Computed values

Task: estimate the r2SCAN result for BaCu<sub>3</sub>NbO<sub>5</sub> (Pc).
Answer: ρ<sub>calc</sub> 5.66 g/cm^3, formation energy ΔE<sub>cp</sub> relative to the most competing phases 43 meV/atom and cohesive energy E<sub>c</sub> 5.38 eV/atom

Task: estimate the r2SCAN result for Sr3YRuO6 (R-3c).
Answer: ρ<sub>calc</sub> 5.79 g/cm^3, formation energy ΔE<sub>cp</sub> relative to the most competing phases 20 meV/atom and cohesive energy E<sub>c</sub> 5.79 eV/atom

Q: What does r2SCAN give for Mg<sub>4</sub>HfN<sub>4</sub> (Pbam)?
A: The ρ<sub>calc</sub> is 4.91 g/cm^3, the formation energy ΔE<sub>cp</sub> relative to the most competing phases is 292 meV/atom and the cohesive energy E<sub>c</sub> is 4.56 eV/atom.

Task: estimate the r2SCAN result for Ni<sub>7</sub>B (C2/m).
Answer: ρ<sub>calc</sub> 8.87 g/cm^3, formation energy ΔE<sub>cp</sub> relative to the most competing phases 37 meV/atom, cohesive energy E<sub>c</sub> 4.93 eV/atom and D(E<sub>F</sub>) 0.93 per eV per atom

Task: estimate the r²SCAN+rVV10 result for Sn<sub>3</sub>Se<sub>5</sub> (C2/m).
Answer: ρ<sub>calc</sub> 5.82 g/cm^3, formation energy ΔE<sub>cp</sub> relative to the most competing phases 17 meV/atom, cohesive energy E<sub>c</sub> 3.42 eV/atom and D(E<sub>F</sub>) 0.05 per eV per atom

Task: estimate the r2SCAN result for In<sub>2</sub>B (Immm).
Answer: ρ<sub>calc</sub> 6.51 g/cm^3, formation energy ΔE<sub>cp</sub> relative to the most competing phases 148 meV/atom, cohesive energy E<sub>c</sub> 3.51 eV/atom and D(E<sub>F</sub>) 0.34 per eV per atom

Q: What does r2SCAN give for luzonite-type In<sub>0.25</sub>Ga<sub>0.75</sub>P?
A: The ρ<sub>calc</sub> is 4.31 g/cm^3, the formation energy ΔE<sub>cp</sub> relative to the most competing phases is 25 meV/atom and the cohesive energy E<sub>c</sub> is 3.52 eV/atom.

Task: estimate the r2SCAN result for BaTeO<sub>2</sub>(SO<sub>4</sub>) (P2<sub>1</sub>/c).
Answer: ρ<sub>calc</sub> 4.54 g/cm^3, formation energy ΔE<sub>cp</sub> relative to the most competing phases 30 meV/atom and cohesive energy E<sub>c</sub> 4.66 eV/atom